DFT results

- amorphous 2:1:3 indium-gallium-zinc oxide, O atom (of a hydroxyl; neighbours Ga at 1.91 Å (which has 4 O), Zn at 2.23 Å (5 O), In at 2.30 Å (6 O); H at 1.012 Å; 1.01 Å from the defect) at interstitial H (charge +1; as a hydroxyl; nearest metals Ga at 2.2 Å, Zn at 2.4 Å, Zn at 2.6 Å, Ga at 2.9 Å and In at 2.9 Å), 1 eV line broadening, absolute energy scale set by the measured peak of ZnO: r²SCAN with half a core hole (remark: not checked against measurements; a learned potential made the glass) cross section at the 1st of 2 maxima in the O K-edge NEXAFS spectrum 0.93 Mb, peak absorption cross section at the oxygen K edge (2nd peak out of 2) 1.48 Mb
- indium zinc oxide (amorphous, 1 In per 1 Zn), mean spectrum of 8 random O atoms, defect-free quenched configuration #6, spectral broadening 1 eV, measured ZnO peak used as the energy calibration standard: LAK with a full core hole on r²SCAN geometries (remark: not checked against measurements; a learned potential made the glass) O K-edge peak absorption cross section (single peak) 1.02 Mb
- amorphous In-Ga oxide (In:Ga = 1:2), O atom (neighbours Ga at 1.85 Å (which has 4 O), In at 2.09 Å (6 O), In at 2.14 Å (5 O)), defect-free, quenched sample 1, 1 eV broadening, energy scale calibrated to ZnO's measured peak: r²SCAN with half a core hole (remark: not checked against measurements; a learned potential made the glass) cross section at the 1st of 2 maxima in the O K-edge NEXAFS spectrum 0.84 Mb, peak absorption cross section at the oxygen K edge (2nd peak out of 2) 1.18 Mb
- gallium zinc oxide (amorphous, 1 Ga per 1 Zn), mean spectrum of 8 random O atoms, defect-free quenched configuration #5, spectral broadening 1 eV, measured ZnO peak used as the energy calibration standard: LAK with a full core hole on r²SCAN geometries (remark: not checked against measurements; a learned potential made the glass) O K-edge peak absorption cross section (single peak) 1.01 Mb
- amorphous 1:3:6 indium-gallium-zinc oxide, O atom (neighbours Ga at 1.86 Å (which has 4 O), Ga at 1.88 Å (4 O), Zn at 1.90 Å (4 O)), defect-free quenched configuration #5, spectral broadening 1 eV, measured ZnO peak used as the energy calibration standard: LAK with a full core hole on r²SCAN geometries (remark: not checked against measurements; a learned potential made the glass) cross section at the 1st of 2 maxima in the O K-edge NEXAFS spectrum 1.18 Mb, peak absorption cross section at the oxygen K edge (2nd peak out of 2) 0.38 Mb
- amorphous InGaZnO4 of low density (5.24 g/cm³), O atom (of a hydroxyl; neighbours Zn at 1.90 Å (which has 4 O), In at 2.14 Å (5 O); H at 0.972 Å; 0.97 Å from the defect) at interstitial H (charge +1; as a hydroxyl; nearest metals Zn at 2.5 Å, In at 2.7 Å, Zn at 3.0 Å, Zn at 3.1 Å and Ga at 3.4 Å), 1 eV broadening, energy scale calibrated to ZnO's measured peak: r²SCAN with half a core hole (remark: not checked against measurements; a learned potential made the glass; includes a lasting rearrangement of the glass) cross section at the 1st of 2 maxima in the O K-edge NEXAFS spectrum 1.34 Mb, peak absorption cross section at the oxygen K edge (2nd peak out of 2) 0.52 Mb
- amorphous In-Ga oxide (In:Ga = 1:5), O atom (neighbours Ga at 1.83 Å (which has 4 O), Ga at 2.01 Å (5 O), In at 2.24 Å (5 O); 3.27 Å from the defect) at an O vacancy (charge 0; the missing O was bonded to 2 In and 2 Ga; nearest metals In at 2.0 Å, In at 2.0 Å, Ga at 2.1 Å, Ga at 2.5 Å and Ga at 3.1 Å), 1 eV broadening, energy scale calibrated to ZnO's measured peak: r²SCAN with half a core hole (remark: not checked against measurements; a learned potential made the glass) cross section at the 1st of 2 maxima in the O K-edge NEXAFS spectrum 1.37 Mb, peak absorption cross section at the oxygen K edge (2nd peak out of 2) 0.79 Mb
- indium zinc oxide (amorphous, 1 In per 2 Zn), O atom (neighbours Zn at 2.00 Å (which has 4 O), In at 2.09 Å (5 O), In at 2.21 Å (6 O), Zn at 2.33 Å (5 O)), defect-free quenched configuration #1, spectral broadening 1 eV, measured ZnO peak used as the energy calibration standard: LAK with a full core hole on r²SCAN geometries (remark: not checked against measurements; a learned potential made the glass) cross section at the 1st of 4 maxima in the O K-edge NEXAFS spectrum 0.98 Mb, peak absorption cross section at the oxygen K edge (2nd peak out of 4) 0.69 Mb, σ_abs at the 3rd of 4 O K-edge peaks 0.67 Mb, absolute height of the 4th of 4 oxygen K-edge XAS peaks 0.39 Mb
- indium gallium oxide (amorphous, 2 In per 1 Ga), O atom (neighbours Ga at 1.84 Å (which has 5 O), In at 2.06 Å (7 O), In at 2.13 Å (6 O)), defect-free quenched configuration #2, spectral broadening 1 eV, measured ZnO peak used as the energy calibration standard: r²SCAN with a full core hole (remark: not checked against measurements; a learned potential made the glass) cross section at the 1st of 4 maxima in the O K-edge NEXAFS spectrum 0.87 Mb, peak absorption cross section at the oxygen K edge (2nd peak out of 4) 0.74 Mb, σ_abs at the 3rd of 4 O K-edge peaks 0.72 Mb, absolute height of the 4th of 4 oxygen K-edge XAS peaks 0.44 Mb
- amorphous 3:2:1 indium-gallium-zinc oxide, O atom (neighbours Ga at 1.84 Å (which has 5 O), In at 2.03 Å (5 O), In at 2.15 Å (6 O)), defect-free quenched configuration #4, spectral broadening 1 eV, measured ZnO peak used as the energy calibration standard: LAK with a full core hole on r²SCAN geometries (remark: not checked against measurements; a learned potential made the glass) cross section at the 1st of 2 maxima in the O K-edge NEXAFS spectrum 0.79 Mb, peak absorption cross section at the oxygen K edge (2nd peak out of 2) 1.15 Mb
- indium zinc oxide (amorphous, 5 In per 1 Zn), O atom (neighbours In at 2.10 Å (which has 5 O), In at 2.14 Å (5 O), In at 2.19 Å (5 O); 3.18 Å from the defect) at an O vacancy (charge +2; the missing O was bonded to 3 In; nearest metals In at 2.3 Å, In at 2.5 Å, In at 3.2 Å, In at 3.6 Å and In at 3.7 Å), 1 eV line broadening, absolute energy scale set by the measured peak of ZnO: r²SCAN with half a core hole (remark: not checked against measurements; a learned potential made the glass; includes a lasting rearrangement of the glass) cross section at the 1st of 5 maxima in the O K-edge NEXAFS spectrum 0.73 Mb, peak absorption cross section at the oxygen K edge (2nd peak out of 5) 0.89 Mb, σ_abs at the 3rd of 5 O K-edge peaks 0.84 Mb, absolute height of the 4th of 5 oxygen K-edge XAS peaks 0.78 Mb, absolute height of the 5th of 5 oxygen K-edge XAS peaks 0.43 Mb
- indium zinc oxide (amorphous, 1 In per 3 Zn), O atom (neighbours Zn at 1.92 Å (which has 4 O), Zn at 1.94 Å (4 O), Zn at 1.95 Å (4 O), Zn at 2.19 Å (4 O)), defect-free quenched configuration #6, spectral broadening 1 eV, measured ZnO peak used as the energy calibration standard: r²SCAN with a full core hole (remark: not checked against measurements; a learned potential made the glass) cross section at the 1st of 4 maxima in the O K-edge NEXAFS spectrum 1.00 Mb, peak absorption cross section at the oxygen K edge (2nd peak out of 4) 0.98 Mb, σ_abs at the 3rd of 4 O K-edge peaks 0.54 Mb, absolute height of the 4th of 4 oxygen K-edge XAS peaks 0.50 Mb